Calculated properties

At the a tunnelling model on HSE06+SOC level, the As-on-Si substitution with 2 Ti, 2 Ge and 2 Si neighbours at the a-Ti0.33(Si,Ge)0.67-on-Si0.5Ge0.5 contact (layer 1, site 3, sample 4) shows a log base 10 of the area-specific contact resistance in Ω cm² of -9.05.
According to r2SCAN (our DFT code, relaxing), Cu Σ3(111) GB + V_Cu (loose site) + V_Cu (tight site) in a 4× cell has a grain boundary segregation energy per defect of -0.137 eV, an excess volume of 0.818 Å and an area-specific resistance (ASR) of 0.3227 fΩ m².
At the r2SCAN (VASP, relaxed, spin orbit: False) level, the antimony impurity occupying silicon site 1 in plane 3, surrounded by 4 Si, at an amorphous Ti0.50Si0.50 contact on silicon (sample 7) shows a segregation energy E_seg from the bulk of 0.034 eV, an electron injection barrier shift of -0.384 eV and a V_doped − V_undoped of 8.40 Å³.
According to a tunnelling model on r2SCAN (VASP, relaxed), the Se-doped a-Ti0.50(Si,Ge)0.50/Si0.5Ge0.5 contact (sample 10, dopant on Ge site 4 in plane 2, next to 2 Ti, 2 Ge and 1 Si) has a log base 10 of the area-specific contact resistance in Ω cm² of -9.17.
At the PET-MAD (a learned potential, unrelaxed) level, S in a void of the film (site 3, with 2 Ti, 3 Ge and 1 Si as neighbours) at a contact of amorphous Ti0.62(Si,Ge)0.38 on Si0.5Ge0.5, sample 1 shows a segregation energy E_seg from the bulk of -0.612 eV.
According to the mean of r2SCAN and BEEF-vdW, oxygen on a monolayer of Re on Ir on Re(0001) at +6% strain has an adsorption energy of oxygen at a coverage of 1/4 ML of -3.88 eV, an adsorption energy E_ads of the O added between 1/4 and 1/2 ML of -3.63 eV, an E_ads(O) from 1/2 to 1 ML of -3.31 eV, a ΔWF at 1/4 ML coverage of 0.017 eV, a perpendicular O–substrate stretch at θ = 1/4 ML of 470 1/cm and a ΔE for exchanging the top two layers in the presence of oxygen of 0.42 eV per atom.
At the r2SCAN (VASP, on a learned potential's structure, coarse mesh) level, a Σ3(111) twin boundary in W with F occupying interstitial position 1 shows a grain boundary segregation energy per defect of -2.47 eV and an EGB of 0.415 J m⁻².
At the PET-MAD (a learned potential) level, the (10-11) ruthenium grain boundary containing an interstitial fluorine impurity in cavity 1 shows a grain boundary segregation energy per defect of -1.04 eV, an EGB of -0.865 J m⁻² and an excess volume of 0.847 Å.